Calculated properties

Within GGA-PBEsol, the (010) facet of PbLi2O3 [C2/c] (d_slab = 9.3 Å) is found to have an ionization potential of 5.43 eV.
The (010) facet of ordered Mg0.25Zn0.75Se0.25Te0.75 [Cm] (d_slab = 10.7 Å) was studied in r²SCAN, where its ionization potential equals 5.67 eV.
Within HSE06, the (010) surface of CaTa2O6 [C2/m] (3.8 Å film) is found to have an ionization potential of 8.26 eV.
Within HSE06, the (110) facet of ReNbS2Te2 [Imm2] (d_slab = 5.1 Å) is found to have an ionization potential of 5.24 eV.
Within GGA-PBEsol, the (010) facet of CdCu2GeS3Se [Cm] (d_slab = 3.9 Å) is found to have an ionization potential of 5.77 eV.
Within TASK, a (110) film of Ba2AuP (about 8 Å thick (on the ordered crystal's own axes), with Sb for the outermost P) is found to have an ionization potential of 2.75 eV.
Within HSE06, the (100) facet of ordered In0.2Ga0.8As0.4Sb0.6 [I-4m2] (d_slab = 4.3 Å) is found to have an ionization potential of 4.99 eV.
The (110) facet of AuKRbAs [Ama2] (d_slab = 9.7 Å) was studied in r²SCAN, where its ionization potential equals 1.73 eV.